{"compound": "Sc2Fe3Sn", "space_group": "P6_3/mmc, hexagonal", "method": "r²SCAN", "ε_2^inter(0.5 eV)": 40, "ε_2^inter(0.75 eV)": 47, "ε_2^inter(1 eV)": 46, "ε_2^inter(1.25 eV)": 39, "ε_2^inter(1.5 eV)": 34, "ε_2^inter(2 eV)": 19}
{"compound": "CaNi3ZnAl", "space_group": "P2/m, monoclinic", "method": "r²SCAN", "ε_2^inter(3 eV)": 9.4, "ε_2^inter(5 eV)": 4.4}
{"compound": "Sr2Mg3Ag2", "space_group": "C2/m, monoclinic", "method": "r²SCAN", "ε_2^inter(3 eV)": 4.5, "ε_2^inter(5 eV)": 2.0}
{"compound": "Ti3TaSn2", "space_group": "Cmmm, orthorhombic", "method": "r²SCAN", "ε_2^inter(0.5 eV)": 49, "ε_2^inter(0.75 eV)": 39, "ε_2^inter(1 eV)": 35, "ε_2^inter(1.25 eV)": 30, "ε_2^inter(1.5 eV)": 28, "ε_2^inter(2 eV)": 22}
{"compound": "La2Cu3Zn4Ga", "space_group": "P-4m2, tetragonal", "method": "r²SCAN", "ε_2^inter(0.5 eV)": 125, "ε_2^inter(0.75 eV)": 57, "ε_2^inter(1 eV)": 44, "ε_2^inter(1.25 eV)": 32, "ε_2^inter(1.5 eV)": 24, "ε_2^inter(2 eV)": 15}
{"compound": "Ni4FeS4", "space_group": "I-42m, tetragonal", "method": "r²SCAN", "ε_2^inter(0.5 eV)": 41, "ε_2^inter(0.75 eV)": 15, "ε_2^inter(1 eV)": 14, "ε_2^inter(1.25 eV)": 21, "ε_2^inter(1.5 eV)": 26, "ε_2^inter(2 eV)": 15}
{"compound": "Sc5AsSe4", "space_group": "Immm, orthorhombic", "method": "r²SCAN", "ε_2^inter(3 eV)": 4.6, "ε_2^inter(5 eV)": 8.8}
{"compound": "SrPt2ZnAl", "space_group": "I-4m2, tetragonal", "method": "r²SCAN", "ε_2^inter(0.5 eV)": 51, "ε_2^inter(0.75 eV)": 36, "ε_2^inter(1 eV)": 25, "ε_2^inter(1.25 eV)": 23, "ε_2^inter(1.5 eV)": 19, "ε_2^inter(2 eV)": 14}
{"compound": "La2Rh2H5", "space_group": "Imma, orthorhombic", "method": "r²SCAN", "ε_2^inter(0.5 eV)": 37, "ε_2^inter(0.75 eV)": 12, "ε_2^inter(1 eV)": 6.6, "ε_2^inter(1.25 eV)": 5.4, "ε_2^inter(1.5 eV)": 6.0, "ε_2^inter(2 eV)": 6.0}
{"compound": "SrCuSi", "space_group": "P6_3/mmc, hexagonal", "method": "r²SCAN", "ε_2^inter(3 eV)": 3.4, "ε_2^inter(5 eV)": 4.9}
{"compound": "Mg5Ga2Sn", "space_group": "I4/mcm, tetragonal", "method": "r²SCAN", "ε_2^inter(0.5 eV)": 95, "ε_2^inter(0.75 eV)": 67, "ε_2^inter(1 eV)": 47, "ε_2^inter(1.25 eV)": 42, "ε_2^inter(1.5 eV)": 36, "ε_2^inter(2 eV)": 28}
{"compound": "BaNi2Al2", "space_group": "P4/nmm", "method": "r²SCAN", "ε_2^inter(0.5 eV)": 71, "ε_2^inter(0.75 eV)": 42, "ε_2^inter(1 eV)": 33, "ε_2^inter(1.25 eV)": 22, "ε_2^inter(1.5 eV)": 16, "ε_2^inter(2 eV)": 13}
{"compound": "La4Ni2Zn3", "space_group": "P2/m, monoclinic", "method": "r²SCAN", "ε_2^inter(3 eV)": 9.8, "ε_2^inter(5 eV)": 6.5}
{"compound": "BaSrCa2Pt", "space_group": "P4/mmm", "method": "r²SCAN", "ε_2^inter(3 eV)": 4.4, "ε_2^inter(5 eV)": 2.7}
{"compound": "Ca3Ag2AuIn3", "space_group": "P-62m, hexagonal", "method": "r²SCAN", "ε_2^inter(0.5 eV)": 65, "ε_2^inter(0.75 eV)": 61, "ε_2^inter(1 eV)": 29, "ε_2^inter(1.25 eV)": 25, "ε_2^inter(1.5 eV)": 21, "ε_2^inter(2 eV)": 17}
{"compound": "Nb3Zn3N", "space_group": "Fd-3m, cubic", "method": "r²SCAN", "ε_2^inter(3 eV)": 17, "ε_2^inter(5 eV)": 9.4}